Computed values

Calculations on a free-standing (110) film of 6 cation layers cut from tetragonal (P42/nmc) Hf0.5Zr0.5O2 (indexed on a 3.6 × 3.6 × 5.2 Å cell, Hf and Zr in alternate planes, with 1 H2O taken up on each face per 26 Å² cell) with one-shot HSE06 on r2SCAN+rVV10 orbitals and geometries (remark: not checked against measurements; it may have no barrier to the lower form; sensitive to the arrangement of H; only metastable) yield a change in ionisation energy from the bare film (from the bulk band edge, mean of both faces) of -0.97 eV. With one-shot HSE06 on r2SCAN+rVV10 orbitals and geometries, we obtain for a free-standing HfO2 slab (parent phase: polar orthorhombic Pca21, orientation: (011), cation layers: 6) (polar axis [001], coverage of 3 H2O per 37 Å² on each face, with 1 H⁺ per 37 Å² shifted from the positive face to the negative face) (remark: not checked against measurements; some molecules are loosely bound and turn easily; sensitive to the arrangement of H) a change in ionisation energy from the bare film (from the bulk band edge, mean of both faces) of -0.08 eV. Calculations on an unsupported 6-cation-layer ZrO2 (100) slab cleaved from the antipolar Pbca phase (planes indexed using lattice constants 10.1, 5.3, 5.1 Å, surface oxygen replaced by NH, 2 on each face of the 27 Å² cell) with one-shot HSE06 on r2SCAN+rVV10 orbitals and geometries (remark: not checked against measurements; sensitive to the arrangement of H) yield a change in ionisation energy from the bare film (from the bulk band edge, mean of both faces) of -1.47 eV.